PBEsol+DMFT at 600 K with a fixed double counting run on Nb2Mn (space group I4/mmm), double counting: fixed, bands: pbesol, kelvin: 600 finished: share of the density of states projected onto magnetic ions at the poorer gap edge in dynamical mean-field theory (0 if there is no gap or a wide band sets it) = 0.00 %
HSE06 run on Lu6CdSnO12 (space group Pcca) finished: ΔE_f = -3.1 eV per atom
r2SCAN run on Sr6Ni3O11 (space group Immm) (remark: the magnetic order is undecided) finished: magnetic moment per atom = 0.1 μB per atom
r2SCAN+rVV10 run on Ir2MoO7 (space group P-1) finished: magnetic moment per atom = 0.1 μB per atom